Calculated properties

| formula | theory | remark | DH_298 (bond dissociation enthalpy) [kJ mol⁻¹] |
|---|---|---|---|
| gas-phase reaction PbEt → Pb + Et | ωB97M-V//PBE0-D3(BJ) in PySCF | spin-orbit coupling is treated only roughly | 121.1 |